According to r2SCAN+rVV10, tetragonal In₂SnF₄ (space group I4/mmm) has an electron effective mass of 0.27 m_e.

At the r2SCAN level, tetragonal AgCuSc₂Se₄ (space group I-42m) (uniaxial strain ∥ [001]: -0.75%) (remark: without LO-TO splitting) shows a highest-frequency Γ mode without LO–TO splitting of 274 cm^-1.